Simulation summary

2H-WSSe by GFN1-xTB (tight binding) -> minimum optical phonon frequency ω_min at the Γ point (imaginary modes negative) 23.45 1/cm
Hg₂AsCl (space group R3m, #160) by SevenNet-0 (machine-learned potential) -> minimum optical phonon frequency ω_min at the Γ point (imaginary modes negative) 13.85 1/cm